DFT results

Calculations on the reaction Ru(Me-amd)2(CO)2* → Ru(CH3NC(CH3)NCH2)(Me-amd)(CO)2* + H* on Al-terminated RuAl(100) precovered with 14.9 Al per nm² (1.61 nm² cell, Me-amd: N,N'-dimethylacetamidinate) with RPBE//rev-vdW-DF2 (remark: the surface itself rearranges; the layer is metastable) yield a saddle-point energy with respect to the gaseous reactant of 1.72 eV.
With RPBE//rev-vdW-DF2, we obtain for CH₃OH(ads) → CH₃O(ads) + H(ads) on Ru(101̄5) with 1.2 nm⁻² of preadsorbed 2,3-dimethylbutadiene (1.69 nm² cell, dmbd: 2,3-dimethylbutadiene) (remark: any barrier to entering the layer is left out) a saddle-point energy with respect to the gaseous reactant of 0.32 eV.
Calculations on the reaction Rh(acac)(cod)* → Rh(cod)* + acac* on Rh(211) precovered with 11.2 B per nm² (1.78 nm² cell, acac: acetylacetonate, cod: 1,5-cyclooctadiene) with RPBE//rev-vdW-DF2 yield a saddle-point energy with respect to the gaseous reactant of 0.37 eV.
Calculations on the reaction AlH3(N(CH3)3)* → AlH2(N(CH3)3)* + H* on Mo(110) precovered with 2.9 (CH3)3CN per nm² (simulation cell of 1.75 nm² in the surface plane) with RPBE//rev-vdW-DF2 yield a saddle-point energy with respect to the gaseous reactant of -0.50 eV.
With RPBE//rev-vdW-DF2, we obtain for the elementary step Ir(CH₂CHCH₂)₃* → Ir(CH₂CHCH₂)₂(CH₂CHCH)* + H* on CH₂CHCH₂-covered Ir(111) with 1.9 preadsorbed CH₂CHCH₂ per nm² (simulation cell of 1.61 nm² in the surface plane) (remark: any barrier to entering the layer is left out) a saddle-point energy with respect to the gaseous reactant of 1.39 eV.
With rev-vdW-DF2, we obtain for the reaction WOCl4* → WOCl3* + Cl* on Si-terminated tetragonal WSi2(112) precovered with 5.6 I per nm² (1.24 nm² cell) (remark: this method missed its lab check on clean surfaces' barriers; the layer has a lower arrangement that the search missed; the barrier may be too high, as the path starts above the reactants' lowest state; the saddle has no imaginary mode on a rigid slab; the surface itself rearranges; the layer rearranges into a higher form than its reference, and a lower one may exist; may include a further rebuilding of the surface; any barrier to entering the layer is left out) a saddle-point energy with respect to the gaseous reactant of 0.10 eV.
Calculations on the MoCl₄–Cl bond-breaking step MoCl₅* → MoCl₄* + Cl* on Si-terminated t-MoSi₂(112) with 6.5 CH₃ nm⁻² preadsorbed (simulation cell of 1.24 nm² in the surface plane) with r2SCAN+rVV10//rev-vdW-DF2 (remark: the same calculation in rev-vdW-DF2 missed its lab check on clean surfaces' barriers; the layer has a lower arrangement that the search missed; the surface itself rearranges; may include a further rebuilding of the surface; any barrier to entering the layer is left out) yield a saddle-point energy with respect to the gaseous reactant of -1.08 eV.
Calculations on the reaction Cu(hfac)(cod)* → Cu(cyclo[CH2CH2CHCHCH2CHCHCH])(hfac)* + H* on Al-terminated θ-CuAl2(001) precovered with 21.9 Cu per nm² (1.83 nm² cell, cod: 1,5-cyclooctadiene, hfac: hexafluoroacetylacetonate) with optB88-vdW//rev-vdW-DF2 (remark: the same calculation in rev-vdW-DF2 missed its lab check on clean surfaces' barriers; the barrier may be far too high, as the path may not begin at the reactant's lowest pose; counts from the reactant's rearranged layer; the top may be too high, as its layer is in a higher form than the reactant's; the layer is metastable) yield a saddle-point energy with respect to the gaseous reactant of -1.14 eV.
With RPBE//rev-vdW-DF2, we obtain for the reaction MoO2Br2* → MoO2Br* + Br* on Si-terminated Mo3Si(110) precovered with 5.9 I per nm² (1.35 nm² cell) (remark: the barrier may be far too high, as the path may not begin at the reactant's lowest pose; the layer rearranges into a higher form than its reference, and a lower one may exist; only an estimate, as no saddle converged) a saddle-point energy with respect to the gaseous reactant of 2.15 eV and a transition-state destabilisation relative to the clean surface, both energies referenced to the gas (positive = less stable) of 3.21 eV.
Calculations on SiBr₂Cl₂* → SiBr₂Cl* + Cl* on Si-terminated ZrSi₂(021) (c < a < b) with RPBE//rev-vdW-DF2 (remark: DFT didn't follow the whole path) yield a saddle-point energy with respect to the gaseous reactant of 0.86 eV.
With optB88-vdW//rev-vdW-DF2, we obtain for the reaction Al(CH3CH(CH2)CH3)3* → Al(CH3CH(CH2)CH3)2* + CH3CH(CH2)CH3* on Al/Ni-terminated NiAl(110) precovered with 1.2 iPr-amd per nm² (1.64 nm² cell, iPr-amd: N,N'-diisopropylacetamidinate) (remark: the same calculation in rev-vdW-DF2 missed its lab check on clean surfaces' barriers; getting through the layer probably has a higher barrier) a saddle-point energy with respect to the gaseous reactant of -0.61 eV.
Calculations on the reaction Co(acac)2* → Co(acac)* + acac* on Al/Co-terminated CoAl(110) (acac: acetylacetonate) with r2SCAN+rVV10//rev-vdW-DF2 (remark: the same calculation in rev-vdW-DF2 missed its lab check; the energy of spin polarization is rev-vdW-DF2's; may be bound too weakly, as this method favours another spin; the slab's lower magnetic state isn't used) yield a saddle-point energy with respect to the gaseous reactant of -1.71 eV.
Calculations on the reaction Pt(CH3)2(cod)* → Pt(CH2)(CH3)(cod)* + H* on Pt(111) (cod: 1,5-cyclooctadiene) with RPBE//rev-vdW-DF2 (remark: it probably has a faster way to split) yield a saddle-point energy with respect to the gaseous reactant of 1.25 eV.
With r2SCAN+rVV10//rev-vdW-DF2, we obtain for the surface reaction Ni(CH₂CHCH₂)₂(a) → Ni(CH₂CHCH₂)(a) + CH₂CHCH₂(a) on Si-terminated NiSi₂(111) with H preadsorbed at 7.8 atoms nm⁻² (simulation cell of 1.15 nm² in the surface plane) (remark: the same calculation in rev-vdW-DF2 missed its lab check on clean surfaces' barriers) a saddle-point energy with respect to the gaseous reactant of -1.23 eV and a transition-state destabilisation relative to the clean surface, both energies referenced to the gas (positive = less stable) of 1.80 eV.
Calculations on the reaction Ti(CH3)2Cp2* → Ti(CH3)2(Cp)* + (Cp)* on Si-terminated C54-TiSi2(111) precovered with 5.5 I per nm² (1.82 nm² cell) with r2SCAN+rVV10//rev-vdW-DF2 (remark: the same calculation in rev-vdW-DF2 missed its lab check on clean surfaces' barriers; DFT didn't follow the whole path) yield a saddle-point energy with respect to the gaseous reactant of 0.75 eV.
Calculations on the dissociation of adsorbed SiH₄ into adsorbed SiH₃ and adsorbed H on the Si-terminated (011) surface of PtSi (b < a < c setting) precovered with 5.7 F per nm² (simulation cell of 1.58 nm² in the surface plane) with RPBE//rev-vdW-DF2 (remark: the layer has a lower arrangement that the search missed; the surface itself rearranges; counts from the reactant's rearranged layer; any barrier to entering the layer is left out) yield a saddle-point energy with respect to the gaseous reactant of 0.99 eV.
With RPBE//rev-vdW-DF2, we obtain for the reaction Ni(Me-amd)2* → Ni(Me-amd)* + Me-amd* on Ni/Si-terminated NiSi(111) precovered with 2.6 Si per nm² (1.54 nm² cell, Me-amd: N,N'-dimethylacetamidinate) a saddle-point energy with respect to the gaseous reactant of -2.19 eV and a transition-state destabilisation relative to the clean surface, both energies referenced to the gas (positive = less stable) of 0.02 eV.
Calculations on the reaction Ta(CH3)3Cl2* → Ta(CH2)(CH3)2Cl2* + H* on Al-terminated Al3Ta(110) precovered with 7.2 Cl per nm² (1.4 nm² cell) with rev-vdW-DF2 (remark: this method missed its lab check on clean surfaces' barriers; the layer has a lower arrangement that the search missed; the surface itself rearranges; counts from the reactant's rearranged layer; may include a further rebuilding of the surface; a lower path may have been missed) yield a saddle-point energy with respect to the gaseous reactant of 0.91 eV.
With optB88-vdW//rev-vdW-DF2, we obtain for Al(CH₃)₂Cl(ad) → Al(CH₃)₂(ad) + Cl(ad) on Al/Rh-terminated RhAl(110) precovered with 11.9 × 10¹⁴ F atoms/cm² (simulation cell of 1.01 nm² in the surface plane) (remark: the same calculation in rev-vdW-DF2 missed its lab check on clean surfaces' barriers; the layer has a lower arrangement that the search missed; the surface itself rearranges; may include a further rebuilding of the surface; any barrier to entering the layer is left out) a saddle-point energy with respect to the gaseous reactant of -1.67 eV.
Calculations on the elementary step Ta(CH₃)₃Cl₂* → Ta(CH₃)₃Cl* + Cl* on the Si termination of TaSi₂(101̄2) at 6.5 nm⁻² I precoverage (simulation cell of 1.53 nm² in the surface plane) with r2SCAN+rVV10//rev-vdW-DF2 (remark: the same calculation in rev-vdW-DF2 missed its lab check on clean surfaces' barriers; the saddle has no imaginary mode on a rigid slab; the surface itself rearranges; the layer rearranges into a higher form than its reference, and a lower one may exist; the search may have missed a lower arrangement of the layer; the saddle is mainly another motion than the bond's breaking) yield a saddle-point energy with respect to the gaseous reactant of 1.18 eV.
With rev-vdW-DF2, we obtain for the dissociation of adsorbed SiH₃N(CH₃)₂ into adsorbed SiH₂N(CH₃)₂ and H on N(CH₃)₂-precovered Co/Si-terminated CoSi(100) (3.4 N(CH₃)₂/nm²) (simulation cell of 1.17 nm² in the surface plane) (remark: this method missed its lab check on clean surfaces' barriers; the layer rearranges into a higher form than its reference, and a lower one may exist) a saddle-point energy with respect to the gaseous reactant of -1.12 eV and a transition-state destabilisation relative to the clean surface, both energies referenced to the gas (positive = less stable) of 0.85 eV.